Computed values

clean (110) surface of tungsten, reaction MoCl5 → MoCl4* + Cl* at a full inhibitor layer of methanethiol (bound by MeSH → CH3S* + ½ H2; 8.1 per nm²), less one molecule per cell,, 1.48 nm² periodic slab model / rev-vdW-DF2//r²SCAN+rVV10 (remark: not checked against measurements; the reference layer relaxed to a lower form) / ETS − E(separated reactants): -0.74 eV / change in transition-state energy on inhibition, inhibited minus uninhibited, most favourable site on each surface: 5.40 eV
a-InGaZnO4 obtained at a quenching rate of 3 K ps⁻¹, O atom (bonded to 2 In and 1 Zn at 1.94 to 2.08 Å), sample 2, generated by quenching, no defect introduced / r²SCAN with semicore states (remark: such values missed their lab check; a learned potential made the glass) / nuclear quadrupole coupling constant C_Q of ¹⁷O: 5.04 MHz
reaction [Ga(H2O)6]³⁺ + HO2⁻ ⇌ [Ga(HO2)(H2O)5]²⁺ + H2O in aqueous solution, ligand, in any protonation state: peroxide / LC-ωPBE-D3(BJ)/SMD//B3LYP-D4 with no outer waters (remark: the same calculation in ωB97M-V/SMD missed its lab check; the method's mean absolute error on like measurements is 8.8 log units) / log10 of the stability constant at 25 °C: 20.3
C (#227), Mg interstitial / r2SCAN / nearest-neighbor Mg-C distance (charge state +1): 1.72 Å / nearest-neighbor Mg-C distance (charge state 0): 1.71 Å
amorphous In-Ga-Zn oxide (In:Ga:Zn = 5:1:6), O atom (bonded to 4 In at 2.13 to 2.35 Å), defect-free, quenched sample 2 / r²SCAN with semicore states (remark: such values missed their lab check; a learned potential made the glass) / nuclear quadrupole coupling constant C_Q of ¹⁷O: -1.11 MHz
the reaction Ir(acac)(CO)2* → Ir(acac)(CO)* + CO* on Ir(111), acac: acetylacetonate / rev-vdW-DF2 (remark: this method missed its lab check) / Ea from the adsorbed reactant: 0.42 eV / Ea,app (from the gas-phase reactant): -2.57 eV
clean CoSi2(111) surface with Si–Co–Si trilayer termination, surface Co atom (bonded to 7 Si, and to S of the adsorbate; 0.7 Å below the adsorbate-free surface's top heavy atom) beside reacted SOCl2 (split into OS (on Co and Si) and 2 × Cl (on Co and Si)), adsorption density 0.91 nm⁻² / r²SCAN on r²SCAN+rVV10 geometries (remark: other products may be lower) / Co Bader charge (ground state): -1.00 e / net Bader charge of the core-ionized cobalt atom, core-hole charge included: -0.73 e
hydroxylated m-ZrO2(-111), OH_br density = 4.5 nm⁻² (br = bridging), reaction O-H* + Zr(NEtMe)4 → O-Zr(NEtMe)3* + HNEtMe (first ligand exchange), 1.33 nm² simulation cell / transition-state theory on ωB97M-V//r²SCAN+rVV10 (remark: r2SCAN+rVV10 missed its lab check on barriers; crowded by its periodic images) / log10(k/s⁻¹) from the adsorbed state at 100 °C: 7.1 / log10(k/s⁻¹) from the adsorbed state at 200 °C: 8.4 / log10(k/s⁻¹) from the adsorbed state at 300 °C: 9.2 / log10(k/s⁻¹) from the adsorbed state at 400 °C: 9.8
Si(111), with one H on each top Si atom, then modified (H replaced by Br: 7.8 per nm²), recoil ejection of Br from the surface, kick along the outward normal to the Br atom, which has 1 Br-Si bond to the surface and is outermost, 1.15 nm² cell at 0 K / r2SCAN (remark: Bader's method divides the host's own bonds unreliably) / average Bader charge on the bonded Si neighbours prior to recoil: 0.67 e
gas-phase reaction TiBr4 + H2 → TiHBr3 + HBr / PBE0-D3(BJ) (remark: not checked against measurements) / reaction enthalpy ΔHr at T = 298 K: 167.4 kJ/mol / ΔS_rxn at 298 K and 1 bar: 46 J/(mol K)
the reaction CH2C* → CHC* + H* on Hf/N-terminated HfN(100) / optB88-vdW//rev-vdW-DF2 (remark: not checked against measurements; the program warned about an electronic state) / ΔE_rxn (species adsorbed separately): -0.42 eV
N_O defect in a-In-Ga-Zn-O with a cation ratio of In:Ga:Zn = 10:1:1, at an O site with original In–O bond lengths of 2.01, 2.12 and 2.14 Å / DD-PBE0 (remark: a learned potential made the glass; not checked against measurements, and a related check on crystals missed; one site in one model) / (-1/+1) transition level below the conduction band: 0.71 eV / (-1/+1) transition level above the valence band: 2.05 eV
reaction Ru(EtCp)(dmpd)* → Ru(cyclo[C(CHCH3)CHCHCHCH])(dmpd)* + H* on Ru(0001) precovered with 0.6 dmpd per nm², 1.59 nm² cell, dmpd: 2,4-dimethylpentadienyl / r²SCAN+rVV10//rev-vdW-DF2 (remark: the same calculation in rev-vdW-DF2 missed its lab check on clean surfaces' barriers) / Ea from the adsorbed reactant: 0.33 eV
a Ge dangling bond (backed by two Si and one Ge) near the interface of SiO2 on relaxed Si0.5Ge0.5(001), 0.9 Å into the Si0.5Ge0.5 from interface 1, total charge +1, reaction: Ge-H + H in a bond of the channel → bare Ge + H2 / r2SCAN (remark: one path at one site in one model; only H's modes are counted; the same calculation in HSE06 missed its lab check) / zero-point energy of the transition state minus that of the reactant state, with hydrogen: -0.129 eV / zero-point energy contribution to the forward reaction barrier for deuterium: -0.091 eV / zero-point contribution to the barrier of the back reaction with hydrogen: -0.090 eV / ΔZPE‡_rev (D): -0.064 eV / ZPE(final state) − ZPE(initial state), H isotope: -0.039 eV / ZPE(final state) − ZPE(initial state), D isotope: -0.028 eV
S adatom on CsCl-type IrAl(110), one per surface cell, cell cross-section parallel to the surface: 101 Å² / PBEsol with spin–orbit coupling + Boltzmann transport (remark: the same calculation in r2SCAN missed its lab check on pure metals; a wider cell would probably scatter more) / non-specularity 1 − p of electron scattering (0 if specular): 0.297 / surface-scattering contribution to the resistivity–thickness product per surface, thick-film limit, averaged over current directions: 12.90 μΩ cm nm / (ρ_film − ρ0)·t/2 for a thick film with two identical surfaces, j ∥ [001]: 7.72 μΩ cm nm / (ρ_film − ρ0)·t/2 for a thick film with two identical surfaces, j ∥ [1-10]: 17.94 μΩ cm nm / diffuse scattering cross-section per defect, σ_diff: 10.5 Å² / increase in ρt over the clean surface, normalized to 1 defect per nm²: 4.55 μΩ cm nm
neutral Cl atom interacting with a neutral Ir atom in vacuum, lowest state identified, atoms colliding head-on, vs. initial relative kinetic energy / scalar-relativistic ωB97M-V (remark: not checked against measurements) / distance of closest approach r0 at E = 300 eV: 0.833 Å / distance of closest approach r0 at E = 1000 eV: 0.599 Å / distance of closest approach r0 at E = 3000 eV: 0.423 Å
rhombohedral MoS2, Si substituting for Mo / DD-RSH-CAM / maximum stable charge state, q_max: 0.00 e / lower end of the stable charge-state range: -2 e
second transition state in the aqueous cleavage of the Si-O bond of Si(OSiH3)2(OH)-OSiH3 (a cluster model of SiO2) by acid hydrolysis with H3O⁺, 3 further explicit waters, etchant at 1 mol/L, associative path; at this point: H transfer / ωB97M-V/SMD//B3LYP-D4 / Wiberg index of the scissile Si–O bond to the leaving group: 0.46 / q_IAO(central Si): 1.88 e / IAO charge q(O) of the leaving atom: -0.89 e
the reaction Al(CH3)3Br* + ScBr2* → Al(CH3)2Br* + Sc(CH3)Br2* on Al/Sc-terminated Al3Sc(111) / RPBE//rev-vdW-DF2 (remark: this method puts whole depositions too far uphill; an adsorbate has partly split) / ΔE_rxn (species adsorbed separately): -0.46 eV
free-standing brookite TiO2 nanosheet with (010) faces and 3 cation layers, indexed with a = 9.2 Å, b = 5.4 Å, c = 5.1 Å, no adsorbates / r²SCAN+rVV10 (remark: not checked against measurements) / vertical distance from cation layer 1 to cation layer 2, counted from the surface and averaged over the upper and lower faces: 2.686 Å
Co (#194), randomly placed interstitial H atoms, c = 6.2/100 per lattice site, FM starting guess / PBEsol / typical H–H NN distance: 3.30 Å / typical separation of H from its nearest Co neighbour: 1.76 Å / typical Co–Co NN distance: 2.41 Å
hydrogenated amorphous silicon carbon nitride (SiCN:H) with 21 at.% H (model composition Si46N32C26H28), one triplet O2 molecule, transition state at the bottleneck of one simulation cell, in a ring of 11 Si, 7 C and 4 N atoms, centered 1.83 Å from the nearest atom of the unperturbed glass, shortest contact O–H 1.95 Å / r²SCAN+rVV10 (remark: the glass is a bond-switching model; the search can miss sites where the gas takes an electron or reacts; for the intact gas, which may also react with the glass) / highest harmonic eigenfrequency of the guest with the glass immobilised: 1590 cm-1 / 2nd highest harmonic frequency of the guest (host atoms fixed): 250 cm-1 / 3rd highest harmonic vibrational wavenumber of the guest in the rigid glass: 190 cm-1 / harmonic vibrational frequency of the guest's 4th highest mode with the glass atoms frozen: 100 cm-1 / harmonic vibrational frequency of the guest's 5th highest mode with the glass atoms frozen: 90 cm-1
gaseous SiH3Br, name: bromosilane / B2GP-PLYP-D3(BJ)//ωB97X-D3(BJ) / vertical ionization potential: 10.82 eV / adiabatic IP: 10.49 eV
(101) surface of α-cristobalite SiO2 with 4.9 Q³ silanols/nm², band of the O-H stretch of OH bonded to Si (2 modes per cell) at the reacting site before the step O-H* + SiMe2(NMe2)2 → O-SiMe2(NMe2)* + HNMe2, slab model with a cell area of 1.6 nm² / r²SCAN+rVV10 / ⟨d⟩ of the stretching bonds: 0.964 Å / interatomic force constant along the bond axis, from the Cartesian Hessian: 48.9 eV/Å²